{"formula": "ScZnInSn", "sg": "Pmmm", "xc": "r²SCAN", "heat of formation [eV atom⁻¹]": -0.34}
{"formula": "cubic Tl2PaTaO6", "sg": "#225", "xc": "r²SCAN", "heat of formation [eV atom⁻¹]": -2.69}
{"formula": "tetragonal SrMg2ZnSn", "sg": "#107", "xc": "r²SCAN", "heat of formation [eV atom⁻¹]": -0.39}
{"formula": "monoclinic Cs2Pm2US6", "sg": "#12", "xc": "r²SCAN+rVV10", "heat of formation [eV atom⁻¹]": -2.05}
{"formula": "tetragonal MnPd6In", "sg": "#107", "xc": "r²SCAN", "heat of formation [eV atom⁻¹]": -0.42}
{"formula": "Ba2LaInSe4", "sg": "P2/m", "xc": "r²SCAN+rVV10", "heat of formation [eV atom⁻¹]": -1.92}
{"formula": "tetragonal BaCu4SbAs2", "sg": "#123", "xc": "r²SCAN", "heat of formation [eV atom⁻¹]": -0.36}
{"formula": "monoclinic La2Nb2N3", "sg": "#12", "xc": "r²SCAN", "heat of formation [eV atom⁻¹]": -1.25}
{"formula": "orthorhombic Ba3CaPb2", "sg": "#72", "xc": "r²SCAN", "heat of formation [eV atom⁻¹]": -0.71}
{"formula": "monoclinic Y2Co2Ga", "sg": "#15", "xc": "r²SCAN", "heat of formation [eV atom⁻¹]": -0.30}
{"formula": "monoclinic Tl4U3PuO12", "sg": "#12", "xc": "r²SCAN+U", "heat of formation [eV atom⁻¹]": -2.66}
{"formula": "CaYMgAl", "sg": "F-43m", "xc": "r²SCAN", "heat of formation [eV atom⁻¹]": -0.22}